Computed values

Fe6Mn2O11 (C2/m, #12) / DFT-r2SCAN / volumetric mass density: 5.03 g cm⁻³ / energy relative to competing phases: 65 meV per atom / atomization energy per atom: 5.16 eV atom⁻¹ / DOS at EF: 0.22 per eV per atom
CsI4 (I4/mmm, #139) / r²SCAN+rVV10 / volumetric mass density: 4.14 g cm⁻³ / energy relative to competing phases: 119 meV per atom / atomization energy per atom: 1.97 eV atom⁻¹
MnWCl5 (C2221) / r²SCAN+U+rVV10 / volumetric mass density: 4.00 g cm⁻³ / energy relative to competing phases: 87 meV per atom
MnAgCsF7 (P21/m, #11) / r²SCAN+U / volumetric mass density: 4.44 g cm⁻³ / energy relative to competing phases: -13 meV per atom
Ti3Nb3Sn2 (C2221) / DFT-PBE / volumetric mass density: 7.44 g cm⁻³ / energy relative to competing phases: -2 meV per atom / atomization energy per atom: 5.63 eV atom⁻¹ / DOS at EF: 1.46 per eV per atom
BeEuSbH (P4/nmm, #129) / DFT-PBE / volumetric mass density: 6.53 g cm⁻³ / energy relative to competing phases: 71 meV per atom / atomization energy per atom: 3.11 eV atom⁻¹ / DOS at EF: 0.22 per eV per atom
Lu2LaO4Cl (Cmcm, #63) / DFT-PBE / volumetric mass density: 7.52 g cm⁻³ / atomization energy per atom: 6.66 eV atom⁻¹
Co3Rb2F12 (P-1, #2) / r²SCAN+U / volumetric mass density: 3.63 g cm⁻³ / energy relative to competing phases: 31 meV per atom
BeNiSi (Pnma, #62), no spin / DFT-PBE / volumetric mass density: 5.10 g cm⁻³ / atomization energy per atom: 4.66 eV atom⁻¹ / DOS at EF: 0.26 per eV per atom
PdIr3Ta4 (P4/mmm, #123) / DFT-r2SCAN / volumetric mass density: 18.40 g cm⁻³ / energy relative to competing phases: 35 meV per atom / atomization energy per atom: 7.73 eV atom⁻¹ / DOS at EF: 0.66 per eV per atom
NiCdF5 (P-1, #2) / r²SCAN+U / volumetric mass density: 4.98 g cm⁻³ / energy relative to competing phases: 8 meV per atom
CoPd2Pt2 (I4/mmm) / DFT-r2SCAN / volumetric mass density: 15.30 g cm⁻³ / energy relative to competing phases: -2 meV per atom / atomization energy per atom: 4.97 eV atom⁻¹ / DOS at EF: 0.89 per eV per atom
MoF3 (Fd-3m) / r²SCAN+U / volumetric mass density: 3.01 g cm⁻³ / energy relative to competing phases: 28 meV per atom [observed: MoF3 (R-3c): density 4.64 g/cm³]
Heusler MnRh2Ge (Fm-3m, #225) / DFT-r2SCAN / volumetric mass density: 10.07 g cm⁻³ / energy relative to competing phases: -15 meV per atom / atomization energy per atom: 5.08 eV atom⁻¹ / DOS at EF: 0.28 per eV per atom
aluminium oxychloride (Pmmn, #59) / DFT-PBE / volumetric mass density: 2.52 g cm⁻³ / energy relative to competing phases: 7 meV per atom / atomization energy per atom: 5.02 eV atom⁻¹ [observed: density 2.6 g/cm³ (powder, X-ray density, X-ray diffraction)]
NpFe2Si2 (I4/mmm) / DFT-r2SCAN / volumetric mass density: 8.56 g cm⁻³ / energy relative to competing phases: -29 meV per atom / atomization energy per atom: 5.05 eV atom⁻¹ / DOS at EF: 0.44 per eV per atom